{"formula": "orthorhombic MgCd4Zn2Te7", "sg": "Imm2", "xc": "PET-MAD-S 1.6 (machine-learned potential)", "bulk modulus B [GPa]": 40}
{"formula": "Mn16SnGe", "sg": "C2/m", "case": "+1.2% uniaxial strain along [010]", "xc": "r²SCAN", "V/N [Å³/atom]": 11.3}
{"formula": "orthorhombic IrNi5", "sg": "Cmmm", "xc": "r²SCAN", "density of states N(E) averaged over approximately EF ± 0.2 eV [states/eV per atom]": 1.174, "DOS spin polarization near EF [%]": -67.15, "max. atomic spin moment ms [Bohr magnetons]": 0.792}
{"formula": "tetragonal SrRhAg2F8", "sg": "I-4m2", "case": "at a pressure of 8 GPa", "xc": "r²SCAN", "remark": "doubtful", "density of states N(E) averaged over approximately EF ± 0.4 eV [states/eV per atom]": 0.380}